Nb<sub>2</sub>TaV<sub>2</sub>Al (C2/m), +4.5% shear strain between [001] and [010] by r²SCAN -> average nearest-neighbor distance 2.639 Å, smallest first-neighbour distance of tantalum 2.507 Å, longest Ta bond length in the first coordination shell 3.078 Å
Ta<sub>3</sub>Mo<sub>4</sub> (I4/mmm), on the lattice of Ta3V4 by r²SCAN -> average nearest-neighbor distance 2.692 Å, average distance from the Mo site to its first coordination shell 2.822 Å
W<sub>4</sub>MoN<sub>5</sub> (P-6m2), -1.5% biaxial strain in the (11-20) plane, other dimensions held by r²SCAN -> average nearest-neighbor distance 2.154 Å, smallest first-neighbour distance of nitrogen 2.129 Å, longest N bond length in the first coordination shell 2.204 Å
ω-titanium, +1.2% shear strain between [11-20] and [1-100] by r²SCAN -> average nearest-neighbor distance 2.689 Å, smallest first-neighbour distance of titanium 2.622 Å, longest Ti bond length in the first coordination shell 3.003 Å
RbLiWO<sub>4</sub> (P6<sub>3</sub>), on the lattice of RbLiCrO4 by HSE -> average nearest-neighbor distance 1.930 Å, mean W-site bond distance (CN = 4) 1.765 Å
Sc<sub>2</sub>TaNbO<sub>8</sub> (P2), on the lattice of Lu2TaNbO8 by r²SCAN -> average nearest-neighbor distance 1.974 Å, mean Sc-site bond distance (CN = 8) 2.371 Å
Zr<sub>3</sub>Pd<sub>2</sub>NiAl<sub>3</sub> (P-62m), +1% uniaxial strain along [11-20], other dimensions held by r²SCAN -> average nearest-neighbor distance 2.642 Å, smallest first-neighbour distance of nickel 2.468 Å, longest Ni bond length in the first coordination shell 2.476 Å
Zr4Ni (Fmmm), on the lattice of Nb4Ni by r²SCAN -> average nearest-neighbor distance 2.621 Å, average distance from the Zr site to its first coordination shell 2.950 Å
Ba<sub>3</sub>SrMg<sub>2</sub>Si<sub>4</sub>O<sub>14</sub> (Cm), +3% uniaxial strain along [010], other dimensions held by HSE -> average nearest-neighbor distance 1.831 Å, smallest first-neighbour distance of barium 2.664 Å, longest Ba bond length in the first coordination shell 2.989 Å
InAlPSb (P-4m2), on the lattice of InGaPSb by GGA-PBEsol -> average nearest-neighbor distance 2.535 Å, mean Al-site bond distance (CN = 4) 2.537 Å
UFeGa<sub>5</sub> (P4/mmm), +3% uniaxial strain along [110], other dimensions held by GGA-PBEsol (remark: doubtful) -> average nearest-neighbor distance 2.612 Å, smallest first-neighbour distance of iron 2.478 Å, longest Fe bond length in the first coordination shell 2.478 Å
BaAu (Pnma), +1.5% uniaxial strain along [010], other dimensions held by r²SCAN -> average nearest-neighbor distance 3.292 Å, smallest first-neighbour distance of barium 3.421 Å, longest Ba bond length in the first coordination shell 3.456 Å
C<sub>17</sub>H<sub>15</sub>NO<sub>4</sub> (P1), +2% biaxial strain in the (001) plane, other dimensions held by rVV10 -> average nearest-neighbor distance 1.132 Å, smallest first-neighbour distance of carbon 1.088 Å
gamma-TaNO, +1.6% biaxial strain in the (100) plane, other dimensions held by HSE -> average nearest-neighbor distance 1.955 Å, smallest first-neighbour distance of oxygen 1.924 Å, longest O bond length in the first coordination shell 1.998 Å
BaGdS<sub>2</sub> (R-3m), -3.6% biaxial strain in the (0001) plane, other dimensions held by GGA-PBEsol -> average nearest-neighbor distance 2.809 Å, smallest first-neighbour distance of gadolinium 2.735 Å, longest Gd bond length in the first coordination shell 2.735 Å
MgAlInS<sub>2</sub>Te<sub>2</sub> (C2), on the lattice of CdAlInS2Te2 by r²SCAN -> average nearest-neighbor distance 2.435 Å, mean Mg-site bond distance (CN = 4) 2.655 Å
MnFe (Cmmm), +2.4% biaxial strain in the (010) plane, other dimensions held by GGA-PBEsol (remark: doubtful) -> average nearest-neighbor distance 2.461 Å, smallest first-neighbour distance of manganese 2.463 Å, longest Mn bond length in the first coordination shell 2.513 Å
AlB2 (P6/mmm), on the lattice of MgB2 by GGA-PBEsol -> average nearest-neighbor distance 2.009 Å, mean Al-site bond distance (CN = 12) 2.490 Å
BaSrGe2Se4 (P2/m), on the lattice of BaSrSn2Se4 by r²SCAN -> average nearest-neighbor distance 3.065 Å, mean Ge-site bond distance (CN = 6) 3.025 Å
WRhNi<sub>2</sub> (I4/mmm), -1.5% biaxial strain in the (100) plane, other dimensions held by r²SCAN -> average nearest-neighbor distance 2.567 Å, smallest first-neighbour distance of tungsten 2.567 Å, longest W bond length in the first coordination shell 2.598 Å
Ru<sub>3</sub>NiSi<sub>4</sub> (R3), on the lattice of Fe3NiSi4 by GGA-PBEsol -> average nearest-neighbor distance 2.302 Å, mean Ru-site bond distance (CN = 13) 2.536 Å
Sb<sub>4</sub>S<sub>3</sub>Se<sub>2</sub>Te (P3m1), +1.5% uniaxial strain along [1-100], other dimensions held by HSE06+D3 -> average nearest-neighbor distance 2.764 Å, smallest first-neighbour distance of sulfur 2.631 Å, longest S bond length in the first coordination shell 2.927 Å
CSi<sub>7</sub> (P-4m2), +3% uniaxial strain along [110], other dimensions held by r²SCAN -> average nearest-neighbor distance 2.241 Å, smallest first-neighbour distance of carbon 2.103 Å, longest C bond length in the first coordination shell 2.103 Å
Co<sub>9</sub>B<sub>2</sub>Ge<sub>4</sub> (I-42m), +4.5% uniaxial strain along [001], other dimensions held by r²SCAN -> average nearest-neighbor distance 2.185 Å, smallest first-neighbour distance of boron 2.125 Å, longest B bond length in the first coordination shell 2.229 Å